tetragonal LaPt2Pb2 [P4/nmm], at the lattice parameters of LaPt2Ge2
functional: DFT-PBEsol
density of states within about 0.2 eV of the Fermi level: 0.503 states/eV per atom

AgPtCuAl5 [P4mm]
functional: DFT (LDA)
density of states within about 0.2 eV of the Fermi level: 0.299 states/eV per atom